When the reaction Ga-O + H2O → Ga-OH + H-O of one molecule with one Ga-O bond in a-Ga₂O₃ (average of 3 typical bonds) is calculated with PBE0-D3(BJ) on r2SCAN+rVV10 geometries (remark: the same calculation in r2SCAN+rVV10 missed its lab check on reaction energies; a learned potential made the glass; the search is unsure in glasses with a metal; many such bonds gave no path; at some sites the attacked bond doesn't fully break), the product-state energy with the free molecule plus empty glass as the zero of energy (negative = more stable) is -0.15 eV.

When the thermal ALD cycle Ta(CH₃)₃Cl₂ → purge → SiH₄ → purge for TaSi₂ on the Si-terminated (101̄2) surface of TaSi₂ (doses: 10 Pa for 2 s then 100 Pa for 10 s, with 5 s purges) is calculated with a mean-field microkinetic model on r2SCAN+rVV10//rev-vdW-DF2 (worse than guessing on published processes) (remark: this model missed its lab check; the model has no sink for the precursor's carbon, so any that stays limits growth; saturation is unsure, as dense layers rebuild the surface; no growth of TaSi2; that may be false, as this functional puts deposition too far uphill; not yet steady), the net number of Si atoms deposited per unit area per cycle at 100 °C is 0.013 atoms/nm² and the net number of Ta atoms deposited per unit area per cycle at 100 °C is 0.0067 atoms/nm².

We ran PBE0-D3(BJ)/SMD//B3LYP-D4 with 12 explicit outer waters on Cl⁻ substitution at [HfCl(OH)₅]²⁻ in water (consuming H⁺ and giving [HfCl₂(OH)₄]²⁻ + H₂O) (remark: not checked against measurements, and ωB97M-V/SMD's mean absolute error on binding constants is 1.8 log units) and found that its log Keq at 25 °C is 1.6.

We ran HSE06 ΔSCF on r2SCAN+rVV10 geometries on a C atom (bonded to 3 H and N; one of 8 alike) of intact adsorbed Sn(NMe2)4 on a-HfO₂ (6.7 OH/nm²) (surface coverage 0.84 nm⁻²) (remark: not checked against measurements; one small patch, and a learned potential made the glass; at best metastable, as a reacted form is lower; a bond of the surface opens) and found that its C 1s core-electron binding energy shift (ΔCEBE) relative to C attached to 3 H and one N in gaseous Sn(N(CH3)2)4 is -0.46 eV.

We ran ωB97M(2)//PBE0-D3(BJ) on the gas-phase reaction AuCl(PH3) → AuCl + PH3 (remark: this method missed its lab check) and found that its DH_298 (bond dissociation enthalpy) is 234.9 kJ/mol.

We ran PBEsol on N_i at the asymmetric 70° GB (10 6̄ 4̄ 1)/(8 6̄ 2̄ 9̄), hcp Ru (stability rank 67 (of 130 sites, from the most stable down) by ML interatomic potential, 0.99 solute atoms per nm² of area) (remark: not checked against measurements) and found that its binding energy relative to the solute's most stable bulk Ru site, negative when bound is -0.57 eV.

We ran r2SCAN on F on O's site in amorphous In-Ga-Zn oxide (In:Ga:Zn = 1:2:1) (at an O site originally bonded to Ga at 1.85 Å, Ga at 1.86 Å, In at 2.22 Å) (remark: a learned potential made the glass; not checked against measurements; one site in one model) and found that its reaction energy ΔE for V_O (charge 0) + ½F₂ → filled site (charge +1) with EF at the conduction band minimum (negative if favourable) is -5.23 eV and its reaction energy ΔE for V_O (charge +2) + ½F₂ → filled site (charge +1) with EF at the conduction band minimum (negative if favourable) is -4.13 eV.

We ran r2SCAN on a Zn atom (bonded to 4 O at 1.89 to 2.13 Å) (the higher in coupling of 2 such) in non-crystalline Ga-Zn oxide of metal composition Ga:Zn = 1:5 (defect-free quenched configuration #1) (remark: such values missed their lab check; a learned potential made the glass) and found that its ⁶⁷Zn NQCC (C_Q) is 34.4 MHz and its EFG asymmetry parameter η is 0.10.

When 3R-stacked bilayer WSe₂ (AbA BcB) (under a normal load of 8 GPa, stacking sequence read from the bottom, uppercase = anion) is calculated with optB86b-vdW (remark: not checked against measurements), the VBM energy with the top-side vacuum level set to zero is -4.817 eV and the CBM vs. vacuum (top surface) is -3.878 eV.

We ran r2SCAN with half a core hole on an O atom (of a hydroxyl; neighbours Zn at 2.01 Å (which has 4 O), In at 2.17 Å (5 O), Zn at 2.32 Å (5 O); H at 0.990 Å; 0.99 Å from the defect) at interstitial H (charge +1; as a hydroxyl; nearest metals Zn at 2.4 Å, Zn at 2.4 Å, In at 2.5 Å, Zn at 2.8 Å and In at 2.9 Å) in amorphous In-Ga-Zn oxide (In:Ga:Zn = 5:1:6) (1 eV broadening, energy scale calibrated to ZnO's measured peak) (remark: not checked against measurements; a learned potential made the glass) and found that its oxygen K-edge photoabsorption cross section at peak 1 of 2 is 1.22 Mb and its O K-edge XAS peak cross-section (peak 2 of 2) is 1.11 Mb.

We ran r2SCAN+rVV10 on wurtzite AlN with Zr on 18.8% of the cation sites and compensating vacancies on 6.25% of the cation sites (stress-free, one quasi-random Al36Zr9N48 cell, lowest unconstrained path found for polarization reversal in 48 formula units) (remark: not checked against measurements) and found that its energy barrier for polarization reversal is 58.7 meV per formula unit.

We ran HSE06 on an O vacancy decorated with 2 F near the interface of amorphous SiO₂ on amorphous InGaZnO₄ (model no. 2) (d_int = 1.8 Å (in a-SiO₂, from interface #2)) (remark: one site in one model; not checked against measurements) and found that its binding energy of 2 F relative to free atoms (positive = bound), in charge state 0 before and after is 9.54 eV, its total binding energy with respect to 2 isolated F atoms (positive = stable), Fermi level at the a-InGaZnO₄ valence band edge is 3.95 eV, its −ΔE for the capture of 2 free F atoms, EF at midgap of a-InGaZnO₄ is 6.58 eV and its total energy gain from adding 2 free F atoms, with the Fermi level at the bottom of the conduction band of amorphous InGaZnO₄ is 9.20 eV.